Calculated properties

PBEsol0 predicts that the neutral O vacancy (V<sub>O</sub>) (site 2 of 5) in PbBAsO<sub>5</sub> (space group P3<sub>1</sub>) (24-atom cell) has a computed largest spacing between adjacent energy levels near the Fermi level of 4.744 eV and a computed E<sub>LUMO</sub> − E<sub>HOMO</sub> of 4.744 eV.
In experiments on undoped YVO4 (I41/amd), the band gap is 3.7 eV (host lattice of activated phosphor). LAK predicts that a Na-on-Y substitution (Na<sub>Y</sub>) in yttrium vanadium oxide YVO<sub>4</sub> (space group C2/c) (1 in 4) (remark: doubtful: the moment doesn't fit the electron count, so bands are partly filled on this k-mesh) has a computed largest spacing between adjacent energy levels near the Fermi level of 3.229 eV and a computed E<sub>LUMO</sub> − E<sub>HOMO</sub> of 0.000 eV.
PBEsol gives a P-on-As substitution (P<sub>As</sub>) in InAl<sub>3</sub>AsSb<sub>3</sub> (space group P1) (1 in 4) a computed largest spacing between adjacent energy levels near the Fermi level of 0.318 eV and a computed E<sub>LUMO</sub> − E<sub>HOMO</sub> of 0.318 eV.
r²SCAN predicts that a Sn-on-Zr substitution (Sn<sub>Zr</sub>) in ZrGe<sub>2</sub>N<sub>4</sub> (space group Cc) (1 in 4) has a computed largest spacing between adjacent energy levels near the Fermi level of 1.650 eV and a computed E<sub>LUMO</sub> − E<sub>HOMO</sub> of 1.650 eV.
evGW@r²SCAN gives N substituting for O (4-fold site) in Ba2Sc2O5 (space group Cm) (1 in 20) a computed largest spacing between adjacent energy levels near the Fermi level of 2.906 eV and a computed E<sub>LUMO</sub> − E<sub>HOMO</sub> of 2.906 eV.
LDA gives neutral Mg on the Zn site (Mg<sub>Zn</sub>) in magnesium cadmium zinc oxide MgCdZn<sub>2</sub>O<sub>4</sub> (space group Cmmm) (32-atom cell) a computed largest spacing between adjacent energy levels near the Fermi level of 1.034 eV and a computed E<sub>LUMO</sub> − E<sub>HOMO</sub> of 1.034 eV.
When undoped BaSi2 (Pnma) is measured, the band gap is 1.3 eV. r²SCAN gives Au substituting for Si (site 1 of 3) in orthorhombic BaSi2 (space group Pnma) (1 in 32) a computed largest spacing between adjacent energy levels near the Fermi level of 0.379 eV and a computed E<sub>LUMO</sub> − E<sub>HOMO</sub> of 0.379 eV.
DD-r²SCANH gives a S-on-Se substitution (S<sub>Se</sub>) (6-fold site) in cesium copper zirconium selenide CsCuZrSe<sub>3</sub> (space group Cmcm) (1 in 18) a computed largest spacing between adjacent energy levels near the Fermi level of 1.247 eV and a computed E<sub>LUMO</sub> − E<sub>HOMO</sub> of 1.247 eV.